## L12 Ni3Sn, +1.6% strain along [001], no Poisson relaxation
DFT (r2SCAN) results
mean distance to the nearest neighbour: 2.608 Å
shortest distance from Ni to its first shell of neighbours: 2.608 Å
longest distance from Ni to its first shell of neighbours: 2.629 Å